DFT results

Compound & Space group & Case & Functional & Result \\
\hline
orthorhombic HgCdPCl (110) & Pna2$_{1}$, no. 33 & - & r2SCAN+rVV10 & specific surface energy 0.45 J m-2 \\
tetragonal Zn$_{4}$Se$_{3}$S & I$\bar{4}$2m, no. 121 & temperature: 600, bands: hse06, carriers: holes, doping: 19 & derived from AMSET without the carriers' screening of phonons (r2SCAN's bands fitted to HSE06's, with spin-orbit coupling), and from the phonons' Boltzmann equation (r2SCAN+rVV10) & ZT_max (p-type, T = 600 K, κ$_{ph}$ scaled from 300 K) 0.080 \\
ZrNiAl-type LaPdSn & - & - & r2SCAN, intrinsic part, bands filled at 300 K & σ$_{SH}$ (r2SCAN, spin ∥ spin current) 6 ħ/e S/cm; spin Hall conductivity (r2SCAN) -65 ħ/e S/cm \\
monoclinic Li$_{2}$Ni$_{3}$F$_{8}$ & C2/m, no. 12 & - & r2SCAN+U & calculated band gap 4.83 eV \\
monoclinic Ba$_{4}$LaO(BO$_{3}$)$_{3}$ & Cm, no. 8 & - & r²SCAN & K$_{0}$ 78 GPa \\
monoclinic Zr$_{2}$Mo$_{2}$C$_{3}$ & C2/m, no. 12 & - & r²SCAN & lowest principal value of ρ$_{e}$-ph at 300 K from r2SCAN with any correction for spin-orbit interaction 25.97 μΩ cm \\
orthorhombic AgPS & Pnma, no. 62 & - & r2SCAN+U & mass density 4.55 g/cm^3; energy above the convex hull of competing phases 35 meV per atom \\
wolframite-type ScNbO$_{4}$ & P2/c, no. 13 & - & r²SCAN & maximum zone-center phonon frequency without the nonanalytic correction 821 1/cm; phonon frequency ω of the strongest Raman-active mode with 120 < ω < 400 cm⁻¹ 361 1/cm; Raman efficiency of the most intense line between 120 and 400 cm⁻¹ 189.6 10⁻⁹ per cm and steradian; integrated intensity of the strongest Raman peak between 120 and 400 cm⁻¹ relative to the whole spectrum 11 %; total Raman efficiency S$_{tot}$ in the 120–400 cm⁻¹ window without LO lines 680.9 10⁻⁹ per cm and steradian \\
rhombohedral Hf$_{2}$MoAl$_{3}$ & R$\bar{3}$m, no. 166 & - & r²SCAN & electron-phonon resistivity at 300 K 35.3 μΩ cm \\
La4Cu3Bi8 & P-42m & - & r²SCAN & mass density 9.42 g/cm^3; energy above the convex hull of competing phases 8 meV per atom; crystal binding energy relative to isolated atoms 3.74 eV per atom; electronic density of states at the Fermi level N(E$_{F}$) 0.31 per eV per atom \\
cubic SrCu$_{3}$Mn$_{4}$O$_{12}$ & Im$\bar{3}$, no. 204 & - & r2SCAN+U+rVV10 & mass density 6.07 g/cm^3; energy above the convex hull of competing phases -7 meV per atom \\
orthorhombic Ti$_{3}$SnN (010) & Cmcm, no. 63 & - & r²SCAN & specific surface energy 1.71 J m-2 \\
tetragonal BaCdSbF & P4/nmm, no. 129 & - & HSE & calculated minimum direct band gap 0.87 eV \\
ZrAl3-type Pd3In & I4/mmm & - & r²SCAN & r.m.s. velocity on the Fermi surface 6.35 10⁵ m/s; plasma frequency ω$_{p}$ along a 3.31 eV; Drude plasma frequency for E ∥ b 3.31 eV; intraband plasma frequency for c-axis polarisation 3.15 eV \\
Ca2HoMoO6 & P21/c & - & r²SCAN & ΔH$_{f}$ -3.08 eV per atom \\
Mo2Si & I4/mcm & (112) surface & r²SCAN & WF 4.16 eV \\
rhombohedral Na$_{3}$NdBr$_{6}$ & R$\bar{3}$, no. 148 & - & r2SCAN+rVV10 & shear modulus μ 9 GPa; Young modulus 22 GPa \\
monoclinic Ho$_{3}$NTe$_{3}$ & P2$_{1}$/c, no. 14 & - & r2SCAN with the gap of HSE06, with independent particles & 193 nm k value of the film 2.01; Re(ñ) of the film at 193 nm 1.95 \\
monoclinic Co$_{4}$ZnGa$_{11}$ & P2/m, no. 10 & temperature: 300 & Boltzmann equation in PET-MAD, on a structure that the potential relaxed and DFT didn't & mean ratio of phonon linewidth to phonon frequency at 300 K from the Boltzmann equation with MLIP force constants 1.83 %; off-diagonal share of the lattice thermal conductivity at 300 K in an MLIP-based BTE calculation 8.94 %; four-phonon scattering fraction for heat-carrying phonons at 300 K (BTE, MLIP) 7.8 %; thermal-conductivity-weighted median phonon mean free path at 300 K from the BTE with a machine-learning interatomic potential 28.7 nm \\
Bi2Mg4O9 & P-3c1 & - & an optimally tuned hybrid (PBE-based) & tuned short-range Fock exchange fraction α 24.4 %; spread of the Wannier function used for tuning 0.96 Å² \\
rhombohedral Pb$_{4}$SnTeS$_{4}$ & R3m, no. 160 & - & strained cells' stresses (r2SCAN+rVV10) & P-wave modulus M as provided to AMSET 97 GPa \\
orthorhombic MoRhSi & Pnma, no. 62 & - & r²SCAN & K$_{0}$ 249 GPa \\
rhombohedral Zn$_{3}$InAlSe$_{6}$ & R3, no. 146 & - & r2SCAN+rVV10 & K$_{0}$ 47 GPa \\
cubic BiNiSe (201) & P2$_{1}$3, no. 198 & spin-paired calculation & r2SCAN+rVV10 & WF 4.54 eV \\